When SrPdGa [P-62m] is calculated with mBEEF, the DOS within ~0.4 eV of E_F is 0.488 states/eV per atom.